Computed values

Al₄Y₅Ca₃ (space group No. 123), element: Ca
functional: PET-MAD, harmonic, on a structure that the potential relaxed and DFT didn't
rms displacement of Ca along one axis at 298 K from a machine-learned potential: 0.137 Å